Simulation summary

At the r2SCAN meta-GGA level, a substitutional Br impurity at the Cl site in calcium chloride (CaCl2) [No. 225] (1 in 32) shows a lattice constant a of 6.717 Å, a mean distance from the doped site to its 4 nearest neighbours of 2.995 Å and a change in volume per atom of 0.661 %.